Computed values

Calculations on the reaction HI* → H* + I* on Ir(111) precovered with 2.9 CH2CHCH2 per nm² (1.03 nm² cell) with harmonic transition-state theory on rev-vdW-DF2 (remark: this method missed its lab check on clean surfaces' barriers; no saddle, as the path falls straight to the products) yield a lg(k$_{rev}$/s⁻¹) at 300 °C, site-normalised, unit coverages of -0.5.

Calculations on the ligand transfer F* + SiCl4 → Cl* + SiFCl3, which hands Cl to a top Ga atom (originally bonded to 5 F; already with 2 Cl in place of as many F) on GaF$_{3}$(01$\bar{1}$2), fivefold site (lateral cell area of 2.01 nm²) with ωB97M-V//r²SCAN+rVV10 (remark: r2SCAN+rVV10 missed its lab check on barriers; a higher saddle may lie on the way; other bonds change too) yield a forward barrier measured from an intermediate of 0.59 eV, an E$_{TS}$ relative to the separated reactants of -0.17 eV, a transition-state energy relative to the adsorbed products of 0.90 eV and a max_(i<j) (E$_{j}$ − E$_{i}$) along the reaction path, including desorption of 0.59 eV.

With r²SCAN+rVV10, we obtain for a polar Pca2_1 HfO$_{2}$(001) slab between the O faces of two IrO$_{2}$(100) electrodes shorted together (8 cation planes thick, rutile IrO2 strained to fit the film, abrupt single-domain model, polarization counted from cubic fluorite, polarized from bottom to top, with one O moved from the film's outermost layer into the electrode at the top interface, one per 79 Å², neutral cell, planes counted from the interface that the polarization points away from) (remark: not checked against measurements; the electrode is strained by up to 5.1%; the film became distorted at an interface) a defect-induced band shift in cation layer 7 with respect to the Fermi level of 0.07 eV and a defect-induced band shift in cation layer 8 with respect to the Fermi level of 0.06 eV.

Calculations on Zn$_{2}$SnO$_{4}$ (P$_{4122}$) doped with In on 3.12% of the Zn sites (7.7×10²⁰ cm⁻³) (periodic supercell, dopant charge state q = 0, site next to 6 O, undoped r2SCAN cell parameters, site point group 2, SOC not included) with TASK on r²SCAN geometries (remark: not checked against measurements; another form is close in energy, and other methods may prefer it) yield an E$_{F}$ relative to the CB edge (undoped host, equal number of excess electrons, jellium countercharge) of 0.893 eV.

With DD-PBE0 on HSE06 geometries, we obtain for a C–Y defect pair (C$_\text{N}$–Y$_\text{Al}$) in wurtzite AlN (charge 0, spin 1/2, about C3v symmetry, nucleus: N with 4 Al at 1.92 to 1.95 Å and 1 Y at 2.98 Å, 5.2 Å from the atom with the most spin) an isotropic hyperfine parameter A$_{iso}$ of ¹⁴N of 0.78 MHz, an axial part b of the ¹⁴N hyperfine interaction (A∥ = a$_{iso}$ + 2b) of 0.35 MHz, a C$_{Q}$(¹⁴N) of 0.39 MHz and a N↑ − N↓ in the atom's Voronoi cell of 0.006 electrons.

With r²SCAN+rVV10//rev-vdW-DF2, we obtain for the reaction Al(CH3CH(CH2)CH3)Br2* → Al(CH3CH(CH2)CH3)Br* + Br* on Al-terminated D023-ZrAl3(110) (remark: the same calculation in rev-vdW-DF2 missed its lab check) a barrier height from the adsorbed reactant to the transition state of 0.05 eV and an E$_{TS}$ relative to the gas-phase reactant of -2.21 eV.

Calculations on W–O bond cleavage in WO$_{2}$(OH)-OWO$_{2}$OH (a cluster model of WO$_{3}$) by H$_{3}$PO$_{4}$ in aqueous solution (1 further explicit water, etchant at 1 M, pathway in which the metal is attacked first by the new group) with ωB97M-V/SMD//B3LYP-D4 (remark: this method missed its lab check; includes the metal's uptake of water; the metal may hold too few waters; forms with a further bridge, which can be much lower, were left out) yield a free energy of the product complex with respect to the isolated reactants at 25 °C of 0.6 kJ mol⁻¹.

With LC-ωPBE-D3(BJ)/SMD//B3LYP-D4, we obtain for the splitting of the silicon–chlorine bond of Si(SiH$_{3}$)$_{3}$–Cl (a cluster mimicking silicon etched with a halogen) by HF$_{2}$⁻ in water (extra explicit waters: 4, etchant: 1 M, mechanism: associative) (remark: this method missed its lab check) a G(reactant complex) − G(separated reactants) at 25 °C of 21.5 kJ mol⁻¹, a free energy of the adduct intermediate relative to the isolated reactants at 25 °C of -6.1 kJ mol⁻¹ and a free energy of the product complex with respect to the isolated reactants at 25 °C of -15.1 kJ mol⁻¹.

Calculations on the ligand transfer O* + BF3 → O-BF2* + F*, which hands F to a top Ga atom (originally bonded to 3 O) on clean β-Ga$_{2}$O$_{3}$(010) (lateral cell area of 1.37 nm²) with transition-state theory on ωB97M-V//r²SCAN+rVV10 (remark: not checked against measurements; the surface is metastable, as it has a lower form) yield a log10 of the surface reaction rate constant in s⁻¹ at 150 °C, from the adsorbed state of 10.8, a log10 of the surface reaction rate constant in s⁻¹ at 250 °C, from the adsorbed state of 11.3 and a log10 of the surface reaction rate constant in s⁻¹ at 350 °C, from the adsorbed state of 11.6.

Calculations on an In atom (neighbours O at 2.05, 2.06, 2.12, 2.22 and 2.22 Å; nearest metal Zn at 3.11 Å; 2.44 Å from the defect) at an O vacancy with one H 2.8 Å away (charge 0; as H on metal; the missing O was bonded to 2 In and 1 Ga; the metals nearest to the vacant site are Ga at 1.8 Å, Ga at 2.3 Å, In at 2.4 Å, Zn at 2.5 Å and In at 2.9 Å) in amorphous In-Ga-Zn oxide (In:Ga:Zn = 4:2:3) with r2SCAN meta-GGA (remark: not checked against measurements; a learned potential made the glass; it may ionize in a larger cell; this method's Ga and In couplings were 30 to 70% too small in two measured radicals; the isotropic part lacks core polarization; this form is never the stable one in HSE06) yield an isotropic hyperfine constant A$_{iso}$ of ¹¹⁵In of -35.6 MHz, a smallest-magnitude eigenvalue of the In-115 hyperfine matrix of -32.3 MHz, a middle eigenvalue of the In-115 hyperfine matrix (ordered by magnitude) of -36.6 MHz and an A$_{max}$(¹¹⁵In) (hyperfine principal value of largest magnitude) of -38.1 MHz.

Calculations on Ni at the Σ5 (310)[001] symmetric tilt grain boundary in fcc Al (0.99 solute atoms per nm²) with r2SCAN meta-GGA (remark: this method missed its lab check) yield an E$_{seg}$ at the most stable site (reference: most stable site in bulk Al, negative = bound) of -0.93 eV.

With HSE06 on r²SCAN geometries, we obtain for a Zn atom (bonded to 4 O; 3.94 Å from the defect) at interstitial H (charge -1; as H on metal; nearest metals Zn at 1.6 Å, Zn at 1.9 Å, In at 2.2 Å, Zn at 3.0 Å and Zn at 3.1 Å) in indium zinc oxide (amorphous, 1 In per 3 Zn) (remark: such values missed their lab check; a learned potential made the glass; usually not the lowest form at this charge) a ⁶⁷Zn C_Q of -17.3 MHz.

With RPBE ΔSCF on r²SCAN+rVV10 geometries, we obtain for a surface Mo atom (bonded to 10 Mo, and to N and Si of the adsorbate; 0.2 Å above the adsorbate-free surface's top heavy atom; one of 2 alike) beside intact adsorbed SiH2(NHtBu)2 on adsorbate-free Mo(110) (θ = 0.65 nm⁻²) (remark: its lab check passed, but had no case like this; at best metastable, as a reacted form is lower) a BE(Mo 3d5/2) relative to the Fermi edge with single-line experimental calibration of 227.81 eV and a binding energy offset of the molybdenum 3d5/2 photoemission peak from the substrate's own peak of -0.09 eV.

With r2SCAN meta-GGA, we obtain for Ir on B's site in BN (F-43m) an iridium Bader net charge at a total defect charge of +2 of 1.39 e, an iridium Bader net charge at a total defect charge of +1 of 1.20 e, an iridium Bader net charge at a total defect charge of 0 of 0.98 e, an iridium Bader net charge at a total defect charge of -1 of 0.72 e and an iridium Bader net charge at a total defect charge of -2 of 0.44 e.

Calculations on a surface Zr atom (bonded to 6 O, and to 2 Br of the adsorbate; 1.3 Å below the adsorbate-free surface's top heavy atom) beside reacted Br2 (split into Br (on Zr) and Br (on O and Zr)) on ZrO$_{2}$($\bar{1}$11) (monoclinic, clean surface) (θ = 0.75 nm⁻²) with r²SCAN on r²SCAN+rVV10 geometries (remark: other products may be lower) yield a Q$_{Bader}$ of Zr (ground state) of 2.60 e and a Bader charge of Zr with the core hole (hole charge included) of 2.60 e.

With r²SCAN+rVV10, we obtain for polar orthorhombic (Pca21) Hf0.5Zr0.5O2 with Ho on 18.8% of the cation sites and compensating vacancies on 4.69% of the O sites (stress-free, one quasi-random Hf13Zr13Ho6O61 cell, single domain, axis 1 the long one and 3 along the polarization as counted from fluorite) (remark: not checked against measurements; the polar phase is strongly distorted; a more distorted form of the stress-free polar phase is lower) a C$_{11}$ of 311 GPa, a C$_{22}$ of 388 GPa, a C$_{33}$ of 369 GPa, a C$_{23}$ of 132 GPa, a C$_{13}$ of 96 GPa and a C$_{12}$ of 133 GPa.